According to vdW-DF-C09, TiCu₆Al (No. 25) has a computed E_gap of 0.0 eV.